Simulation summary

With r2SCAN meta-GGA, we obtain for intermetallic Zn2ScPd2 in C2/m, no. 12 an average distance from the Zn site to its 14 nearest neighbors of 2.972 Å.